r²SCAN run on Ga-for-Pd substitution in amorphous Pd80Si20, average over sites (remark: not checked against measurements; a learned potential made the glass; some hops end in hardly any well; only 1 site gave a value; sites were chosen for an easy hop of the host's atom) finished: migration barrier into a neighboring Pd vacancy = 0.26 eV